Computed values

Compound & Space group & System & Theory & Remark & Calculated band gap [eV] & experimental value \\
\hline
Al$_{2}$Cl$_{2}$Cu$_{2}$PSb & C2 & (100)-plane biaxial strain: -0.8% & DFT-HSE06 & - & 1.97 & - \\
ordered Hf$_{0.5}$Zr$_{0.5}$O$_{2}$ & Pc & at 7.5 GPa & DFT-PBEsol & - & 4.09 & - \\
Al$_{2}$BGaN$_{4}$ & Pm & at 3 GPa & HSE06@PBE & - & 4.62 & - \\
Cl$_{2}$Mn & P4$_{2}$/nmc & - & PBE+D3(BJ) & not the ground state & 1.81 & - \\
Al$_{3}$Cu$_{2}$Ir & P4/mmm & - & DFT-PBE & - & 0.00 & - \\
In2GaAlO6 & P-6m2 & - & DFT-PBEsol & - & 1.79 & - \\
Cd$_{4}$SSnTe$_{4}$ & R3m & - & DFT (LDA) & - & 0.00 & - \\
Cu$_{4}$Ni & R$\bar{3}$m & under uniaxial strain of -1.2% in the [0001] direction & DFT-PBEsol & - & 0.00 & unstrained Cu0.8Ni0.2 (alloy): band gap 0 eV (metallic, no gap) \\